Formula, Symmetry, Case, Theory, Remark, net magnetic moment μ [Bohr magnetons per atom], measured
Co1 Fe2 Ni1 (1 1 0) surface, P4/mmm, 6.1-Å-thick slab, PBEsol, -, 2.0, -
hexagonal FeGe, P6/mmm, "(10-10) surface, 5.7 Å film", PBE, -, 0.9, -
Br3 I3 Na2 Re1, -, two-dimensional structure, HSE06, -, 0.3, -
α-Fe, -, -, PBEsol, -, 2.1, saturation moment per atom 2.22 μB (bulk)
CrFeTe2, Imm2, -, AM05, -, 1.6, -
TiAuCu2, P4/mmm, "(110) surface, 8.9 Å film", PBEsol, -, 0.1, -
CoFe, Pm-3m, "(110) surface, 9.9 Å film", PBEsol, -, 2.2, -
Fe3 Mn1 Ni1 Pt1, P4mm, -, LDA, doubtful, 1.0, -
Fe1 Mn2 Sn1 (1 0 0) surface, Ama2, 8.6-Å-thick slab, PBE, -, 2.2, -
CuAl2-type CrSb2 (1 0 1) surface, -, 8.6-Å-thick slab, PBE, -, 0.8, -
Co2 Ni1 Pd1 (1 1 0) surface, Pmmm, 4.2-Å-thick slab, PBEsol, -, 1.2, -
Nb2 O8 V1 W1 (0 1 0) surface, Cmm2, 3.4-Å-thick slab, HSE03, not the ground state, 0.1, -